DFT (PBEsol) gives $\mathrm{Gd_{Nb}}$ in wolframite-type ScNbO$_{4}$ (site fraction 1/4) a total magnetization of the cell of 5 μ_B and a largest single-site spin moment (m$_{max}$) of 6.571 μ_B. DFT (r2SCAN) gives $\mathrm{Ir_{Sn}}$ in orthorhombic Sr$_{2}$SnO$_{4}$ (space group Cmce) (site fraction 1/4) a total magnetization of the cell of 1 μ_B and a largest single-site spin moment (m$_{max}$) of 0.549 μ_B. r²SCAN+rVV10 gives C substituting for O (site 1 of 2) in Rh2O3(II)-type Fe2O3 (space group Pbcn) (1 in 24) (remark: doubtful: the run may have ended in a false, metastable or unconverged electronic or spin state) a total magnetization of the cell of 67.99 μ_B. mBJ gives $\mathrm{S_{F}}$ in B2 KF (site fraction 1/16) a total magnetization of the cell of 1 μ_B and a largest single-site spin moment (m$_{max}$) of 0.703 μ_B. DFT (r2SCAN) gives $\mathrm{Ni_{Mo}}$ (site 2 of 2) in beta-MgMoO$_{4}$ (site fraction 1/4) a total magnetization of the cell of 4 μ_B and a largest single-site spin moment (m$_{max}$) of 1.359 μ_B. DFT (r2SCAN) predicts that a neutral S vacancy in Pu2O2S (space group P-3m1) (30-atom cell) has a total magnetization of the cell of 62 μ_B and a largest single-site spin moment (m$_{max}$) of 5.062 μ_B. DFT (r2SCAN) predicts that $\mathrm{Ti_{Ga}}$ (site 3 of 3) in orthorhombic Ga$_{3}$AlNAs$_{3}$ (space group Pmm2) (site fraction 1/12) has a total magnetization of the cell of 0.996 μ_B and a largest single-site spin moment (m$_{max}$) of 0.620 μ_B. r²SCAN+D3(BJ) gives $\mathrm{Si_{As}}$ in tetragonal NaAg$_{2}$AsO$_{4}$ (space group I$\bar{4}$2m) (site fraction 1/4) a total magnetization of the cell of 1 μ_B and a largest single-site spin moment (m$_{max}$) of 0.097 μ_B. DFT (PBEsol) gives $\mathrm{H_{i}}^{0}$ in trigonal Cs$_{3}$H$_{2}$Br (space group P$\bar{3}$m1) (24-atom simulation cell) a total magnetization of the cell of 1 μ_B and a largest single-site spin moment (m$_{max}$) of 0.033 μ_B. DFT (r2SCAN) gives $\mathrm{P_{Te}}$ in orthorhombic KMgTlSiTe$_{4}$ (space group I222) (site fraction 1/16) a total magnetization of the cell of 1 μ_B and a largest single-site spin moment (m$_{max}$) of 0.366 μ_B. DFT (PBEsol) gives Au substituting for Ga in alpha-AgGaO2 (space group R-3m) (1 in 7) a total magnetization of the cell of 2 μ_B and a largest single-site spin moment (m$_{max}$) of 0.807 μ_B. DFT (PBEsol) gives a neutral As interstitial in In2Al2AsSb3 (space group P1) (32-atom cell) (remark: doubtful: the moment doesn't fit the electron count, so bands are partly filled on this k-mesh) a total magnetization of the cell of 0.895 μ_B and a largest single-site spin moment (m$_{max}$) of 0.158 μ_B. DFT (r2SCAN) gives $\mathrm{C_{O}}$ (site 1 of 2) in trigonal Mg$_{2}$SiO$_{4}$ (space group P$\bar{3}$m1) (site fraction 1/24) a total magnetization of the cell of 2 μ_B and a largest single-site spin moment (m$_{max}$) of 0.968 μ_B. PBEsol+SOC gives $\mathrm{V_{U}}^{0}$ in tetragonal K$_{2}$UO$_{4}$ (space group I4/mmm) (35-atom simulation cell) (remark: doubtful: the moment doesn't fit the electron count, so bands are partly filled on this k-mesh) a total magnetization of the cell of 2.424 μ_B, a largest single-site spin moment (m$_{max}$) of 0.797 μ_B and a maximum on-site orbital magnetic moment (absolute value) of 0.006 μ_B. r²SCAN+rVV10 gives $\mathrm{Si_{Bi}}$ in monoclinic NiBiF$_{5}$ (space group C2/c) (site fraction 1/4) (remark: not the ground state) a total magnetization of the cell of 7 μ_B and a largest single-site spin moment (m$_{max}$) of 1.698 μ_B. PBEsol+D3 gives $\mathrm{Cl_{O}}$ (site 2 of 4) in monoclinic LaPO$_{4}$ (space group P2$_{1}$/c) (site fraction 1/16) a total magnetization of the cell of 1 μ_B and a largest single-site spin moment (m$_{max}$) of 0.449 μ_B.